| crystal | space group | system | functional | remark | result | measured |
|---|---|---|---|---|---|---|
| K2LiRhF6 | Fm-3m | - | PBEsol | - | Voigt–Reuss–Hill shear modulus 25.69 GPa; VRH Young's modulus 66.41 GPa; c11 82.05 GPa; c12 38.95 GPa; c44 28.90 GPa; Poisson's ratio (Voigt–Reuss–Hill average) 0.292 | - |
| In2Ga2Al3P7 | #1 | - | PBEsol | - | computed largest gap near EF 1.381 eV; computed gap between the highest occupied and lowest unoccupied levels 1.381 eV | - |
| ZrTi4VN6 | #1 | neutral vanadium-on-titanium antisite (site 4 of 4), 36-atom cell | HSEsol | - | near-Fermi-level density of states (DOS, window half-width ≈ 0.4 eV) 0.283 states/eV per atom | - |
| CdCa4O5 | C2/m | - | r2SCAN | - | ΔEf -2.86 eV atom⁻¹ | - |
| Ca2Au3Bi | #191 | strontium dopant on a calcium site (Sr(Ca)) (next to 12 Au and 2 Ca), 1 in 12 | r2SCAN | - | substitution energy E_sub -0.13 eV | - |
| Ta3Ru | #225 | iron dopant on a ruthenium site (Fe(Ru)), 1 in 8 | r2SCAN | - | near-Fermi-level density of states (DOS, window half-width ≈ 0.4 eV) 0.657 states/eV per atom | - |
| ScNiSi3 | Cmmm | neutral Si vacancy (site 3 of 3), 50-atom cell, from the pure elements | r²SCAN+rVV10 | - | ΔEf 2.40 eV | - |
| Ti3NbGe8 | #21 | tungsten dopant on a titanium site (W(Ti)) (site 2 of 2), 1 in 6 | r²SCAN+SOC | doubtful: it includes the strain energy of another functional's geometry | substitution energy E_sub 2.02 eV | - |
| MgSc4AgZn2(11-20) surface | #166 | 4.8 Å film | r²SCAN+SOC | doubtful: it includes the strain energy of another functional's geometry | surface formation energy 1.30 J/m² | - |
| Ti5WZn2 | #139 | hafnium dopant on a titanium site (Hf(Ti)) (next to 8 Ti, 2 W and 4 Zn), 1 in 20 | HSE06 | - | near-Fermi-level density of states (DOS, window half-width ≈ 0.4 eV) 0.807 states/eV per atom | - |
| chalcopyrite-type ZnSiP2 | - | - | GW (G₀W₀@r²SCAN) | - | computed largest gap near EF 1.978 eV; computed gap between the highest occupied and lowest unoccupied levels 1.978 eV | band gap 2.05 eV (chalcopyrite, single crystal, 298 K, approximate value) |
| LaBiIn2O6 | Pmn21 | - | PBEsol | - | ΔEf -2.04 eV atom⁻¹ | - |
| PtNi3 | #139 | neutral nickel vacancy defect (Vac(Ni)) (site 3 of 3), 32-atom cell | PBEsol | - | near-Fermi-level density of states (DOS, window half-width ≈ 0.4 eV) 1.472 states/eV per atom; DOS spin polarization near EF -52.33 %; cell spin magnetic moment 19.14 μ_B; largest on-site spin moment 0.868 μ_B | - |
| LiBeAs | #186 | neutral arsenic vacancy defect (Vac(As)), 72-atom cell | r2SCAN | - | cell spin magnetic moment 1 μ_B; largest on-site spin moment 0.217 μ_B | - |
| Hf3C2Si | #194 | - | MS0 | - | near-Fermi-level density of states (DOS, window half-width ≈ 0.4 eV) 0.255 states/eV per atom | - |
| TiMo2Al | #216 | gallium dopant on an aluminum site (Ga(Al)), 1 in 16 | PBEsol | - | near-Fermi-level density of states (DOS, window half-width ≈ 0.4 eV) 0.896 states/eV per atom | - |
| Ba6MoWO12 | R-3 | - | WC | doubtful: it includes the strain energy of another functional's geometry | energy of mixing ΔE_mix (reference states: Ba3MoO6 and Ba3WO6, both in space group R-3) 1.091 meV atom⁻¹ | - |
| HfVO4 | #14 | - | CHGNet 0.3.0 (machine-learned potential) | - | softest optical mode frequency at q = 0 (negative if unstable) 51.68 cm⁻¹ | - |
| Pt3NiSe8 | #166 | phosphorus dopant on a selenium site (P(Se)) (next to 3 Pt), 1 in 32 | optB86b-vdW | - | near-Fermi-level density of states (DOS, window half-width ≈ 0.4 eV) 0.294 states/eV per atom | - |
| TaPd(1 0 0) surface | #129 | 6.6 Å film | r2SCAN | - | near-Fermi-level density of states (DOS, window half-width ≈ 0.2 eV) 1.148 states/eV per atom | - |
| CsLiCl2 | P4/nmm | Se substituting for Cl (6-fold site), 1 in 16 | r²SCAN+D4 | - | cell spin magnetic moment 1 μ_B; largest on-site spin moment 0.592 μ_B | - |
| Nb4V2Mo3 | P-3m1 | (10-10) surface, 7.8 Å film | MS-B86bl | - | near-Fermi-level density of states (DOS, window half-width ≈ 0.2 eV) 1.085 states/eV per atom | - |
| A15 V3Ge | - | neutral germanium vacancy defect (Va(Ge)), 32-atom cell, V-rich | OFR2 | doubtful: it includes the strain energy of another functional's geometry | ΔEf 3.47 eV | - |
| VSnS4 | Imma | (110) surface, 7.4 Å film | HSE06 | doubtful | DOS spin polarization near EF 3.48 % | - |
| SrAg2Te2(0 0 1) surface | #15 | 10.1 Å film | PBEsol | - | surface formation energy 0.21 J/m² | - |
| Cs2Li3GaO4 | #72 | selenium dopant on an oxygen site (Se(O)), 1 in 16 | HSE06 | - | length of lattice vector a 5.101 Å; unit cell dimension b 10.13 Å; cell length c 12.40 Å; average of the 4 shortest interatomic distances from the doping site 2.456 Å; lattice volume change on a per-atom basis 7.401 % | - |
| Li2ReBr6 | P-31m | sheet, 2 layers | PBEsol | not the ground state | IP 6.33 eV | - |
| MoPt3 | I4/mmm | (100) surface, 7.7 Å film | r2SCAN | - | near-Fermi-level density of states (DOS, window half-width ≈ 0.2 eV) 0.743 states/eV per atom | - |
| ordered Ba0.5Sr0.5F(11-20) surface | #166 | 4.4 Å film | PBEsol | doubtful: the average over energy may be far from the value at the Fermi level itself, and can even change the other way | near-Fermi-level density of states (DOS, window half-width ≈ 0.2 eV) 0.449 states/eV per atom | - |
| HfPtCuIn | #216 | neutral oxygen interstitial (O(i)), 32-atom cell | HSE06 | - | near-Fermi-level density of states (DOS, window half-width ≈ 0.4 eV) 0.223 states/eV per atom | - |
| SrMg3Cu | P21/m | neutral Sr vacancy, 60-atom cell | BLYP | - | near-Fermi-level density of states (DOS, window half-width ≈ 0.4 eV) 0.536 states/eV per atom | - |
| MgZr2In | #123 | zinc dopant on an indium site (Zn(In)), 1 in 8 | PBEsol | - | near-Fermi-level density of states (DOS, window half-width ≈ 0.4 eV) 0.825 states/eV per atom | - |